DFT results

With PBEsol+DMFT, we obtain for Sc4RhCo2Hg (R-3m) (-2.4% biaxial strain in the (0001) plane) a largest lasting magnetic moment of any d shell in the paramagnetic regime of 0.323 Bohr magnetons, a maximum instantaneous local moment of a d shell of 1.452 Bohr magnetons and a quasiparticle mass enhancement factor m*/m$_b$ of 1.351. With PBEsol+DMFT, we obtain for ZrNbGaC (P-6m2) (P-6m2 order with 0% unlike pairs) a largest lasting magnetic moment of any d shell in the paramagnetic regime of 0.095 Bohr magnetons, a maximum instantaneous local moment of a d shell of 1.701 Bohr magnetons and a quasiparticle mass enhancement factor m*/m$_b$ of 1.046. Calculations on cubic ordered W$_{0.5}$Mo$_{0.5}$ (Fd$\bar{3}$m, #227) with PBEsol+DMFT yield a largest lasting magnetic moment of any d shell in the paramagnetic regime of 0.058 Bohr magnetons, a maximum instantaneous local moment of a d shell of 1.728 Bohr magnetons and a quasiparticle mass enhancement factor m*/m$_b$ of 1.047. Calculations on trigonal Mo$_2$Si (P$\bar{3}$1m, #162) (+1.5% biaxial strain in the (0001) plane) with PBEsol+DMFT yield a largest lasting magnetic moment of any d shell in the paramagnetic regime of 0.083 Bohr magnetons, a maximum instantaneous local moment of a d shell of 1.764 Bohr magnetons and a quasiparticle mass enhancement factor m*/m$_b$ of 1.111.